DFT results

compound  symmetry  case  method  remark  result
MnHf2Ba3O9  P-3m1, No. 164  neutral Li interstitial, supercell of 30 atoms  BLYP  -  net spin moment of the cell 6.903 μB; largest spin moment on one atom 3.500 μB
V2MgO6  C2/m, No. 12  Sc on the vanadium site, substituted fraction x = 1/6  DFT-LDA  doubtful: the run may have ended in a false, metastable or unconverged electronic or spin state  net spin moment of the cell 0.000 μB; largest spin moment on one atom 0.000 μB
IrFr4O4  C2/m, No. 12  neutral Ir vacancy, supercell of 36 atoms  r²SCAN  not the ground state  net spin moment of the cell 11 μB; largest spin moment on one atom 1.491 μB
pyrite-type GeN2  -  W on the Ge site, substituted fraction x = 1/8  r²SCAN  -  net spin moment of the cell 2 μB
BaH4O2I2  C2/c  S substituting for I, 1 in 8  GGA-PBEsol  -  net spin moment of the cell 1 μB
Zn2CdMgTe4  Pm, No. 6  neutral Zn vacancy (site 1 of 2), supercell of 32 atoms  GGA-PBEsol  doubtful: the moment doesn't fit the electron count, so bands are partly filled on this k-mesh  net spin moment of the cell 0.501 μB; largest spin moment on one atom 0.047 μB
LiNbO3-type MgTiO3  R3c  In substituting for Mg, 1 in 8  r2SCAN+rVV10  -  net spin moment of the cell 1 μB; largest spin moment on one atom 0.142 μB
α-SnO  P4/nmm, No. 129  Mo on the Sn site, substituted fraction x = 1/16  HSE12  -  net spin moment of the cell 4 μB
Mn2GaLiO6  R3, No. 146  N on the O site (site 1 of 2), 16.7% N-doped  GGA-PBEsol  -  net spin moment of the cell 5 μB; largest spin moment on one atom 2.393 μB
NiBaO2  Cmcm, No. 63  Si on the Ni site, substituted fraction x = 1/8  r²SCAN  -  net spin moment of the cell 2 μB; largest spin moment on one atom 0.991 μB
Al3In2P2Sb3  Cm, No. 8  neutral In vacancy (next to 4 P), supercell of 30 atoms  r²SCAN  doubtful: the moment doesn't fit the electron count, so bands are partly filled on this k-mesh  net spin moment of the cell 1.224 μB; largest spin moment on one atom 0.302 μB
ordered PbSe0.5Te0.5  I41/amd, No. 141  neutral Se-on-Pb antisite defect, supercell of 32 atoms  optB86b-vdW  doubtful: the moment doesn't fit the electron count, so bands are partly filled on this k-mesh  net spin moment of the cell 1.002 μB; largest spin moment on one atom 0.266 μB
M-type LuTaO4  C2/c  Cr substituting for Lu, 1 in 4  r²SCAN  -  net spin moment of the cell 3 μB; largest spin moment on one atom 2.578 μB
PbLaCsF6  P3, No. 143  neutral La interstitial, supercell of 27 atoms  GAM  doubtful  net spin moment of the cell 0.334 μB; largest spin moment on one atom 0.166 μB
Ta2ZnO6  P42/mnm, No. 136  C on the O site (site 1 of 2), substituted fraction x = 1/24  GGA-PBEsol  -  net spin moment of the cell 2 μB
thortveitite (Sc2Si2O7)  -  Pd on the Sc site, substituted fraction x = 1/8  r2SCAN+rVV10  -  net spin moment of the cell 1 μB; largest spin moment on one atom 0.647 μB
Sn2TiO4  P42/mbc  Sc substituting for Sn, 1 in 8  r²SCAN  -  net spin moment of the cell 0.944 μB; largest spin moment on one atom 0.283 μB
wolframite-type WMgO4  P2/c, No. 13  Co on the W site, 25% Co-doped  r2SCAN+rVV10  -  net spin moment of the cell 3 μB; largest spin moment on one atom 1.405 μB
Al2SiS  I-42d, No. 122  Zn on the Al site, substituted fraction x = 1/32  r2SCAN+rVV10  -  net spin moment of the cell 1 μB; largest spin moment on one atom 0.137 μB
TaFeBa2O6  P4/mmm, No. 123  neutral Ba interstitial, supercell of 30 atoms  HSEsol  not the ground state  net spin moment of the cell 13.67 μB; largest spin moment on one atom 4.000 μB
ZrSe2Br2  C2/m  S substituting for Br, 1 in 12  r2SCAN+D3(BJ)-ATM  -  net spin moment of the cell 1 μB; largest spin moment on one atom 0.204 μB
MoSCl3  P-1  Se substituting for Cl (site 2 of 3), 1 in 24  mTASK  -  net spin moment of the cell 6.995 μB; largest spin moment on one atom 1.001 μB
ramsdellite-type TiO2  -  P on the Ti site, substituted fraction x = 1/8  r2SCAN+D3(BJ)  -  net spin moment of the cell 1 μB; largest spin moment on one atom 0.505 μB
ZrHfSSe3  P2/m, No. 10  Cl on the Se site (site 2 of 3), substituted fraction x = 1/12  DD-r2SCANH  doubtful  net spin moment of the cell 0.250 μB; largest spin moment on one atom 0.064 μB
UNaO3  Pnma, No. 62  N on the O site (4-fold site), substituted fraction x = 1/24  MS0  -  net spin moment of the cell 7 μB; largest spin moment on one atom 1.045 μB
NbNaO3  R3c, No. 161  Hg on the Na site, substituted fraction x = 1/8  MS-PBEl  -  net spin moment of the cell 0.999 μB; largest spin moment on one atom 0.444 μB
Pb7ErS8  I4/mmm, No. 139  dopants on mutually distant sites  GGA-PBEsol  doubtful  net spin moment of the cell 4.886 μB; largest spin moment on one atom 2.398 μB
In8P6AsSb  Amm2, No. 38  neutral In vacancy (next to 1 As, 2 P and 1 Sb), supercell of 32 atoms  DD-RSH-CAM  doubtful  net spin moment of the cell 0.250 μB; largest spin moment on one atom 0.034 μB
NaCoF3  Cmcm  Cl substituting for F (site 1 of 2), 1 in 18  r2SCAN+rVV10  doubtful: the cell isn't fully relaxed  net spin moment of the cell 18 μB; largest spin moment on one atom 2.693 μB
Na2PdH4  I4/mmm  Fe substituting for Pd, 1 in 4  r²SCAN  -  net spin moment of the cell 2 μB
Zn2HgCdTe4  Amm2, No. 38  neutral Cd vacancy, supercell of 32 atoms  r2SCAN+rVV10  doubtful: the moment doesn't fit the electron count, so bands are partly filled on this k-mesh  net spin moment of the cell 1.001 μB; largest spin moment on one atom 0.103 μB
PbFCl-type EuOCl  P4/nmm  neutral Eu interstitial, 24-atom cell  HSE  -  net spin moment of the cell 57 μB; largest spin moment on one atom 6.706 μB